orthorhombic NiSi (Pnma, no. 62), under uniaxial strain of +2.4% in the [001] direction / DFT (PBE) / electronic density of states near the Fermi level (within about 0.2 eV) 0.311 states/eV per atom / ΔE vs. the undeformed cell 2.650 meV per atom / longitudinal stress in uniaxial tension (+) or compression (−) 3.014 GPa